a-SiO2 (4.1 OH/nm²), band of the twist of CH2 bonded to C and Si (mixed with the rock of CH3 bonded to C; one mode per cell) at the reacting site before the step O-H* + O-Si(nPr)Cl2* → (O)2Si(nPr)Cl* + HCl (earlier: Si(nPr)Cl3 binds at O-H and loses Cl as HCl), 1.5 nm² cell by PBEsol (remark: not checked against measurements; one small patch, and a learned potential made the glass) => IR intensity per cell with the field normal to the surface 13 km/mol